Simulation summary

cubic ruthenium aluminide (Pm3̄m), Cu_Ru-O_i pair, CsCl prototype, 108-site cell, d = 2.31 Å, non-overlapping host neighbour shells, O neighbours: 2 Al + 1 Ru by r2SCAN -> closest O-Al contact 1.79 Å